Calculated properties

The Mn_Si defect in 4H-SiC (global-minimum configuration found for each charge state) was studied in DFT-r2SCAN (remark: not checked against measurements), where its lowest principal value of the elastic dipole (positive if it expands the crystal) (charge -1, Fermi level at the valence band top) equals 3.8 eV, its middle principal value of the elastic dipole (positive if it expands the crystal) (charge -1, Fermi level at the valence band top) equals 8.1 eV and its highest principal value of the elastic dipole (positive if it expands the crystal) (charge -1, Fermi level at the valence band top) equals 8.1 eV. The H_i defect in ferroelectric orthorhombic HfO2 (global-minimum configuration found for each charge state) was studied in DFT-HSE06 (remark: not checked against measurements), where its lowest principal value of the elastic dipole (positive if it expands the crystal) (charge +1, Fermi level at the valence band top) equals -1.8 eV, its middle principal value of the elastic dipole (positive if it expands the crystal) (charge +1, Fermi level at the valence band top) equals 3.6 eV and its highest principal value of the elastic dipole (positive if it expands the crystal) (charge +1, Fermi level at the valence band top) equals 5.3 eV.